Computed values

DFT (r2SCAN) run on monoclinic BaTl4 (C2/m) finished: per-atom electron population of the occupied Ba(5p) states = 5.9, occupied Ba 5p band center relative to the Fermi level = -14.51 eV, per-atom electron population of the occupied Tl(6s) states = 1.5, occupied Tl 6s band center relative to the Fermi level = -6.26 eV, per-atom electron population of the occupied Tl(6p) states = 1.9, occupied Tl 6p band center relative to the Fermi level = -2.69 eV
DFT (r2SCAN) run on monoclinic KS2AtO8 (C2/m) finished: per-atom electron population of the occupied O(2p) states = 4.8, centre of gravity of the occupied O 2p states with respect to the top of the valence band = -3.17 eV